LiO3(100) slab [Imm2], 8.2-Å-thick slab by PBEsol => calculated bandgap energy 0.00 eV
Ba2CdAsBi [Cmc21], C substituting for As, 1 in 6 by r2SCAN => cell length a 4.651 Å, cell parameter along the b axis 17.82 Å, unit cell dimension c 8.586 Å, avg. dopant–NN distance (2 neighbors) 2.370 Å, relative change in volume per atom -2.311 %